First-principles data

beta-Ga<sub>2</sub>O<sub>3</sub>, V<sub>O</sub>, charge +1, spin 1/2, on the O site with 3 Ga at a mean 1.91 Å, about Cs symmetry, nucleus: O with 3 Ga at 1.83 to 1.96 Å, 3.23 Å from the atom with the most spin, mean of 2 alike
functional: HSE06
remark: this charge is never the stable one
principal component of A(¹⁷O) with the smallest absolute value: -10.5 MHz
¹⁷O HFC principal value A<sub>ii</sub> (second largest in magnitude): -10.6 MHz
oxygen-17 hyperfine interaction tensor eigenvalue farthest from zero: -16.1 MHz
core spin-polarisation contribution to A<sub>iso</sub>(¹⁷O): 1.19 MHz

Si2N2O [Cmc21], Zn on Si's site, charge -1, spin 1/2, about C1 symmetry, nucleus: O with 2 Si at 1.62 to 1.63 Å, 2.66 Å from the atom with the most spin
functional: HSE06
principal component of A(¹⁷O) with the smallest absolute value: -6.70 MHz
¹⁷O HFC principal value A<sub>ii</sub> (second largest in magnitude): -6.81 MHz
oxygen-17 hyperfine interaction tensor eigenvalue farthest from zero: -16.9 MHz
core spin-polarisation contribution to A<sub>iso</sub>(¹⁷O): 2.42 MHz